DFT results

ZrTe2S [P2_1/m, monoclinic] by r2SCAN+rVV10 => single-crystal elastic constant C44 18.6 GPa, single-crystal elastic constant C55 8.3 GPa, single-crystal elastic constant C66 10.6 GPa, single-crystal elastic constant C15 1.6 GPa, single-crystal elastic constant C25 -3.8 GPa, single-crystal elastic constant C35 0.9 GPa
RhEuSi3 [I4mm, tetragonal] by r2SCAN => electric field gradient (EFG) Vzz at europium nuclei 3.86 ×10²¹ V/m², EFG asymmetry parameter η at the Eu site 0.00, Eu NQCC (absolute value) 84.3 MHz, highest NQR transition frequency for Eu 25.3 MHz, electric field gradient (EFG) Vzz at rhodium nuclei -3.08 ×10²¹ V/m², EFG asymmetry parameter η at the Rh site 0.00